First-principles data

Within r2SCAN+rVV10//rev-vdW-DF2, CH2CH* → C2H2* + H* on Hf/N-terminated HfN(100) (remark: not checked against measurements; the program warned about an electronic state) is found to have a reaction energy for separately adsorbed reactants and products of 0.08 eV.

The reaction Sc-O + H2O → Sc-OH + H-O of one molecule with one Sc-O bond in vitreous Sc2O3 (single representative site, r(Sc–O) = 2.04 Å, 5 O on the attacked Sc, 4 Sc on the leaving O, angles to the bond 88°/89°/134°) was studied in PBE0-D3(BJ) on r2SCAN+rVV10 geometries (remark: the same calculation in r2SCAN+rVV10 missed its lab check on reaction energies; a learned potential made the glass; other bonds change too; the search is unsure in glasses with a metal; the molecule falls apart with no barrier; the attacked bond doesn't fully break), where its energy of reaction from the separated gas molecule and glass, negative when energetically favored equals 0.58 eV.